monoclinic SnGeAs4Te8 in C2/m by r2SCAN+rVV10 => energy of mixing from GeAs2Te4 and SnAs2Te4 in the R-3m structure 3.831 meV/atom